Calculated properties

Crystal; Space group; Theory; Remark; Energy difference ΔE with respect to the Pmm2 arrangement having 57% dissimilar-atom pairs [meV per atom]
ReTiV2S8; Pm; r2SCAN meta-GGA; doubtful: it includes the strain energy of another functional's geometry; 11.78